Calculated properties

With RPBE, we obtain for diffusion of the Cu vacancy along the coincidence interface of Al-terminated θ-CuAl2(001) with Ta-terminated WC-type TaN(0001) (matched at 3:15 surface cells, rotated by 15°, TaN strained by 0.1% and -3.7%) (remark: the same calculation in r2SCAN missed its lab check; an idealized interface) a [010] migration barrier of 0.95 eV, a [-100] migration barrier of 0.95 eV, a minimum migration barrier over directions, relative to the bulk value of 0.29 eV and a migration barrier in the easiest direction minus the bulk's, plus the segregation energy of -0.23 eV. With r2SCAN, we obtain for an O atom (bonded to 3 In at 2.01 to 2.11 Å) in amorphous In2O3 (defect-free, quenched sample 7) (remark: such values missed their lab check; a learned potential made the glass) a C_Q(¹⁷O) of 5.12 MHz and an EFG asymmetry parameter η of 0.34. Calculations on a near-interface O vacancy in the Al-doped HfO<sub>2</sub>/SiO<sub>2</sub>/Si(001) gate stack (0.8 Å into the amorphous SiO2 from interface 2, the first interface of SiO2 with HfO2, total charge +1, reaction: among the atoms of Si-H-Si, a step that breaks Si-H, O-Si and Hf-O and forms Si-Si, O-Hf, O-Hf, O-H, O-Hf and O-Al) with r²SCAN + transition-state theory with a kT/h prefactor (remark: one path at one site in one model; a more direct path may be much lower; the products have a lower arrangement; not checked against measurements) yield a decadic logarithm of the ZPVE-corrected rate constant of the reverse reaction in s⁻¹ at 125 °C of -3.8 and a decadic logarithm of the ZPVE-corrected rate constant of the reverse reaction in s⁻¹ at 400 °C of 3.2. Calculations on the bond-breaking step CH<sub>2</sub>CH* → CH<sub>2</sub>* + CH* on the Mo/Si-terminated (110) slab of tetragonal MoSi<sub>2</sub> with RPBE//rev-vdW-DF2 (remark: not checked against measurements) yield a ΔE of reaction with adsorbates at infinite separation of -0.51 eV. Calculations on a C atom (bonded to N and 3 C; C-N 1.50 Å, C-C 1.52 to 1.53 Å) of intact adsorbed Mo(NtBu)2(NMe2)2 on clean Ru(0001) surface (coverage 0.63 per nm²) with r²SCAN ΔSCF on r²SCAN+rVV10 geometries (remark: its lab check passed, but had no case like this; partly dissociated, with a bond stretched by over 18%) yield a C 1s core-level binding energy relative to E<sub>F</sub> (calibrated against one experimental peak) of 285.62 eV. Calculations on gaseous Zn(OEt) (name: ethoxozinc) with G0W0@ωB97X-D3(BJ)//ωB97X-D3(BJ) (remark: not checked against measurements) yield a binding energy of the occupied level numbered 1 from the HOMO, degenerate sets counted once of 8.3 eV, a binding energy of the occupied level numbered 2 from the HOMO, degenerate sets counted once of 9.6 eV, a binding energy of the occupied level numbered 3 from the HOMO, degenerate sets counted once of 9.9 eV, a binding energy of the occupied level numbered 4 from the HOMO, degenerate sets counted once of 10.5 eV, a binding energy of the occupied level numbered 5 from the HOMO, degenerate sets counted once of 13.2 eV and a binding energy of the occupied level numbered 6 from the HOMO, degenerate sets counted once of 14.0 eV. With HISS, we obtain for a La-on-Al substitution (La<sub>Al</sub>) in alpha-Al<sub>2</sub>O<sub>3</sub> (net spin 2 μB at charge +2 and 1 μB at charge +1) (remark: such values missed their lab check) a reorganisation energy λ for q = +2, starting at the q = +1 equilibrium geometry of 1.32 eV, a Huang–Rhys factor on the q = +2 potential energy surface, starting from the q = +1 structure of 23, an effective vibrational quantum ħΩ at charge +2 along the generalized coordinate Q between charge states +2 and +1 of 47 meV, a reorganisation energy λ for q = +1, starting at the q = +2 equilibrium geometry of 1.94 eV, a Huang–Rhys factor on the q = +1 potential energy surface, starting from the q = +2 structure of 32 and an effective vibrational quantum ħΩ at charge +1 along the generalized coordinate Q between charge states +2 and +1 of 55 meV. Calculations on a Pt-on-Al substitution (Pt<sub>Al</sub>) in AlN (net spin 1 μB at charge -2 and 0 μB at charge -3) with HISS (remark: such values missed their lab check) yield a FWHM at 0 K of the luminescence from electron capture by a centre of charge -2 of 0.39 eV and an emission FWHM at 0 K for hole capture in charge state -3 of 0.44 eV. Calculations on bulk InN (P63mc) in which tellurium occupies 6.25% of the nitrogen positions (impurity density 2.0×10²¹ cm⁻³) (periodic array of neutral dopants, at the undoped r2SCAN lattice, no spin-orbit coupling) with HSE06 on r²SCAN geometries (remark: not checked against measurements) yield a Fermi level relative to the conduction band minimum of the undoped host at the same electron concentration with a jellium background of 2.175 eV. With rev-vdW-DF2//r²SCAN+rVV10, we obtain for the reaction O-W(NtBu)2(NMe2)* + H → O-W(NtBu)2* + HNMe2 (ligand's removal by a hydrogen atom; following O-H* + W(NtBu)2(NMe2)2 → O-W(NtBu)2(NMe2)* + HNMe2; the grafted W is bonded to one O of the surface) on (101) face of α-cristobalite (SiO<sub>2</sub>) bearing 4.9 single silanols (≡Si–OH) per square nanometre (1.63 nm² cell) (remark: not checked against measurements) a TS energy relative to isolated reactants of -0.49 eV, an E<sub>a</sub>,rev (from adsorbed products) of 1.17 eV and an overall E<sub>a</sub> (max. rise from any state to a later state, incl. desorption) of 1.39 eV. Calculations on an In atom (with a share of the trapped electrons; neighbours O at 2.25, 2.30, 2.31, 2.34 and 2.44 Å; nearest metal In at 3.09 Å; 3.0 Å from the defect) at interstitial H (charge -1; as a hydroxyl; nearest metals Ga at 2.5 Å, In at 2.7 Å, In at 2.9 Å, In at 2.9 Å and In at 3.0 Å) in amorphous oxide with a metal composition of In:Ga:Zn = 3:2:1 with HSE06 ΔSCF on r²SCAN geometries (remark: not checked against measurements; a learned potential made the glass; it may ionize in a larger cell; metals trap two of the electrons, and in HSE06 such forms are almost never as stable as charge +1; includes a lasting rearrangement of the glass; without the cell's charged background, about 0.2 eV higher per unit of positive charge) yield an In 3d core-level shift (CLS) from the mean In binding energy in the pristine film of -0.33 eV. Calculations on Na on Zn's site at the Se core of the 30° Shockley partial in ZnSe [F-43m] (Burgers vector 1/6⟨112⟩, line along ⟨110⟩, glide plane (111), lowest core structure found, one defect per 16.0 Å of line) with r2SCAN (remark: this method missed its lab check in Si; the core shifts or is rebuilt, so it depends on the defects' spacing; includes the potential of a charged line, which depends on the cell) yield an E<sub>b</sub> to the dislocation (E<sub>b</sub> > 0 attractive), E<sub>F</sub> at midgap, q<sub>core</sub> = +1, q<sub>bulk</sub> = -1 of 0.44 eV and a binding energy to the dislocation in charge state -1 (positive = attractive) of 0.19 eV. Calculations on a N interstitial defect (N<sub>i</sub>) in ordered Hf<sub>0.5</sub>Zr<sub>0.5</sub>O<sub>2</sub> [Pc] (net spin 1 μB at charge +4 and 0 μB at charge +3, in a metastable form at charge +4) with DD-r²SCAN (remark: one charge is never the lowest (negative U)) yield a ΔQ (+4/+3) of 3.34 amu^½ Å and a largest single-atom relaxation between charge states +4 and +3 of 0.16 Å. Calculations on S on O's site in β-Ga2O3 [C2/m] (threefold (two octahedral Ga neighbors) O site, charge +2, S relaxed off the site) with r2SCAN yield a 3rd shortest S–Ga distance, counting neighbors of S and of its unrelaxed position of 2.69 Å and a S–Ga bond-stretching force constant (3rd closest Ga atom among the neighbours of S and of its original site) of 1.5 eV/Å². With HSE06//r²SCAN+rVV10, we obtain for the removal of one surface atom as CF2(g) on initially bare diamond(100), with symmetric dimers (2×1), after adsorbing 15.8 HF per nm² (1.01 nm² cell) (remark: not checked against measurements; an upper bound; r2SCAN+rVV10's magnetism here may be an artefact) an energy cost of removal at the easiest site found, with any ligands abstracted from the surface of 6.04 eV. With ωB97M-V/C-PCM//B3LYP-D4, we obtain for aqueous H<sub>2</sub>O<sub>2</sub> oxidation of Si–H in Si(SiH<sub>3</sub>)F<sub>2</sub>-H with NH<sub>3</sub> present, a cluster model of Si (3 further explicit waters, etchant at 1 mol/L, its parts already together, multistep oxidation) (remark: this method missed its lab check; the change with temperature is unreliable; probably too high, as this functional overestimates saddles with a long O-O bond) a base-10 logarithm of the per-bond Eyring rate in s⁻¹ at 80 °C and a pre-associated etchant concentration of 1 mol L⁻¹ of 1.9. With rev-vdW-DF2, we obtain for an ordered monolayer of the phosphonic acid C6H7O3P (R-PO(OH)2 → RPO3* + H2, R = phenyl) on bare Ta(110) surface (4.35 molecules per nm², 2 per cell) (remark: this kind of calculation missed its lab check) a coating thickness t (highest atom of the surface before coating to highest atom of the monolayer, H ignored) of 7.2 Å. With ωB97M-V/SMD//B3LYP-D4, we obtain for the aqueous oxidation of the Si-H bond of Si-H on the dimer of a nine-atom cage cut from Si(100) and capped with H (a cluster model of silicon) by ClO⁻ (3 further explicit waters, etchant at 1 mol/L, multistep oxidation) (remark: this method missed its lab check; only the oxidant's O transfer was searched, and its Cl transfer may be much faster) a ΔE‡_elec(gas) contribution to ΔG‡ (25 °C) of -52.2 kJ/mol, a solvation part of ΔG<sub>act</sub> (continuum model, T = 25 °C) of 80.2 kJ/mol, a zero-point vibrational energy (ZPVE) contribution to the Gibbs energy of activation at 25 °C of 3.3 kJ/mol, a thermal enthalpy contribution to the Gibbs free energy of activation at 25 °C of 0.5 kJ/mol and a contribution of the entropy of activation to ΔG‡ at 25 °C (−TΔS‡) of 57.7 kJ/mol. With harmonic transition-state theory on optB88-vdW//rev-vdW-DF2, we obtain for Rh(acac)3* -> Rh(CH<sub>3</sub>C(O)CHC(CH<sub>2</sub>)O)(acac)2* + H* on Rh(211), acac precoverage 1.1 per nm² (1.78 nm² cell, acac: acetylacetonate) (remark: the same calculation in rev-vdW-DF2 missed its lab check on clean surfaces' barriers; the barrier may be too high, as the path starts above the reactants' lowest state; any barrier to entering the layer is left out; may be too fast, as any rise to the separated fragments isn't counted) a common logarithm of the reaction probability per surface collision from the gas phase at 300 °C, layer blocking not included of 0.0. Calculations on a freestanding 0.71-nm-thick (111)-oriented thin film of Ag [Fm-3m] (3 atomic layers, with 6.9 O atoms/nm² adsorbed in an ordered layer on the top face) with RPBE on rescaled r²SCAN geometries yield a DOS(E<sub>F</sub>) normalised by the number of atoms in the conductor of 0.555 states/(eV atom). Calculations on a vacancy–H defect pair (v<sub>O</sub>–H<sub>i</sub>) in C-type Sc<sub>2</sub>O<sub>3</sub> (charge 0, C1 symmetry, atom: the defect's H, with 4 Sc as neighbours) with r2SCAN (remark: the H fills the vacancy) yield a highest single-atom vibrational wavenumber with all other atoms frozen of 1286 1/cm, a ν̃_E (intermediate-stiffness axis, all other atoms fixed) of 984 1/cm and a lowest vibrational wavenumber from the single-atom partial Hessian (all other atoms frozen) of 664 1/cm. Calculations on the water-solvated [Hg(C<sub>2</sub>H<sub>4</sub>NO<sub>2</sub>)<sub>2</sub>] complex (seesaw, singlet, ligand bound by 2 amine N and 2 carboxyl O; ligand, in any protonation state: glycinate) with ωB97M-V/SMD//B3LYP-D4 with 12 explicit outer waters yield a sum of IAO charges on the outer-shell water molecules of -0.15 e. With PBEsol on r²SCAN geometries, we obtain for one Sb interstitial in hydrogenated amorphous silicon carbide, a-SiC:H, at 42% H (mean over cells' lowest sites) (remark: not checked against measurements; the glass is a bond-switching model) a (0/+) thermodynamic transition level above the valence band edge of 0.69 eV and a (-/0) thermodynamic transition level above the valence band edge of 1.70 eV. With harmonic transition-state theory on RPBE//rev-vdW-DF2, we obtain for the reaction iPr-amd* → CH3CH(CH3)NC(CH3)N* + CH3CHCH3* on Al/Cu-terminated θ-CuAl2(101) (iPr-amd: N,N'-diisopropylacetamidinate) a decadic logarithm of the forward rate coefficient in s⁻¹ at 200 °C of -1.1, a decadic logarithm of the forward rate coefficient in s⁻¹ at 300 °C of 1.5, a decadic logarithm of the forward rate coefficient in s⁻¹ at 400 °C of 3.4 and a log₁₀(k_−1/s⁻¹), reverse step, per site with θ = 1 for each reacting adsorbate, T = 300 °C of -5.7. With HSE06, we obtain for the V_PH complex close to the In<sub>0.5</sub>Ga<sub>0.5</sub>As(pseudomorphic)/InP(001) interface (2.3 Å into the InP from interface 1) (remark: one site in one model; not checked against measurements) a binding energy (positive if bound) relative to interstitial H 7.0 Å into the InP (Fermi level at the VBM of In0.5Ga0.5As) of 0.68 eV, a binding energy (positive if bound) relative to interstitial H 7.0 Å into the InP (Fermi level at mid-gap of In0.5Ga0.5As) of 0.68 eV and a binding energy (positive if bound) relative to interstitial H 7.0 Å into the InP (Fermi level at the CBM of In0.5Ga0.5As) of 1.17 eV. With HSE06 ΔSCF on r²SCAN+rVV10 geometries, we obtain for an F atom (no bond to the surface; accepting 3 H bonds from N) of reacted HF (split into F (with no bond to the surface) and H (on N)) on GaN(10-10) with one NH<sub>2</sub> adsorbed at each top-layer Ga site and one H at each top-layer N site (coverage 1.01 per nm²) (remark: its lab check passed, but had no case like this; other products may be lower) a F 1s core-level binding energy (CLBE, from the surface's pre-adsorption vacuum level, aligned to one measured peak) of 686.69 eV. Calculations on a Ba–Sn defect pair (Ba<sub>Hf</sub>–Sn<sub>Hf</sub>) in monoclinic HfO<sub>2</sub> (charge -1, spin 1/2, about C1 symmetry, nucleus: Hf with 7 O at 2.02 to 2.32 Å, 2.11 Å from the atom with the most spin) with HSE06 (remark: the isotropic part lacks core polarization) yield an isotropic component of the ¹⁷⁷Hf hyperfine tensor of -9.12 MHz and a ¹⁷⁷Hf anisotropic hyperfine parameter b (A∥ = a + 2b) of 0.91 MHz. With LAK with a full core hole on r²SCAN geometries, we obtain for an O atom (neighbours Ga at 1.82 Å (which has 4 O), Ga at 1.86 Å (4 O), Zn at 1.91 Å (3 O); 3.62 Å from the defect) at an O vacancy (charge 0; the missing O was bonded to 2 Ga and 1 Zn; nearest metals Ga at 0.9 Å, Ga at 2.0 Å, Zn at 2.2 Å, Zn at 2.9 Å and Ga at 3.2 Å) in amorphous oxide with a metal composition of In:Ga:Zn = 2:3:1 (1 eV broadening, energy scale calibrated to ZnO's measured peak) (remark: such values missed their lab check; a learned potential made the glass; includes a lasting rearrangement of the glass) a photon energy at which the O K-edge absorption cross section first reaches 0.25 Mb of 532.95 eV, a spectral centroid E<sub>c</sub> of the oxygen K-edge absorption in the range 528 to 548 eV of 538.64 eV, a position of the 1st of 2 absorption peaks at the O K edge of 535.7 eV and an O K-edge NEXAFS peak energy (2nd peak out of 2) of 542.6 eV. With transition-state theory with Eckart tunneling on ωB97M-V//ωB97X-D3(BJ), we obtain for gas-phase HF activation by Ru(CO)<sub>4</sub> through oxidative addition to yield RuHF(CO)<sub>4</sub> (remark: this method missed its lab check on rates; may be far slower at low pressure) a log10(k<sub>∞</sub>/cm³ molecule⁻¹ s⁻¹) at 100 °C of -20.9, a log10(k<sub>∞</sub>/cm³ molecule⁻¹ s⁻¹) at 200 °C of -19.3, a log10(k<sub>∞</sub>/cm³ molecule⁻¹ s⁻¹) at 300 °C of -18.2 and a log10(k<sub>∞</sub>/cm³ molecule⁻¹ s⁻¹) at 400 °C of -17.4. Calculations on the reaction HCl* → Cl* + H* on Ni-terminated δ-Ni2Si(100) (axes b < a < c) precovered with 5.7 Cl per nm² (1.05 nm² cell) with harmonic transition-state theory on rev-vdW-DF2 (remark: this method missed its lab check on clean surfaces' barriers) yield a log₁₀(k_−1/s⁻¹), reverse step, per site with θ = 1 for each reacting adsorbate, T = 300 °C of 6.9. With CCSD(T)//ωB97X-D3(BJ), we obtain for the bimolecular gas-phase exchange WOF<sub>4</sub> + TiCl<sub>4</sub> → WOClF<sub>3</sub> + TiCl<sub>3</sub>F (remark: not checked against measurements) a heat of reaction ΔH at 298 K of 8.3 kJ/mol. With HSE06 (relaxed in HSE06), we obtain for O interstitial in amorphous In-Ga-Zn-O (In:Ga:Zn = 1:4:1) (mean over sites) (remark: a learned potential made the glass; not checked against measurements; it may sooner change its charge at some sites; a lower hop is often missed) a lowest single-hop barrier (charge -2, the spare oxide ion moves on) of 0.87 eV.